Simulation summary

r²SCAN+rVV10 predicts that aminated monoclinic HfO$_{2}$(001) (3.8 bridging NH$_{2}$/nm², 3.8 bridging OH/nm²) after adsorption of 3.8 HCl/nm² (cell area 1.05 nm²) (remark: a rebuilt layer, which a real surface needn't reach; from a provisional projection; the starting surface has a lower form) has an ICOHP(Cl-Hf), mean for added Cl bonded to 2 Hf of -2.65 eV and an ICOBI bond index of the Cl–Hf bonds, averaged over added Cl with Hf coordination number 2 of 0.38.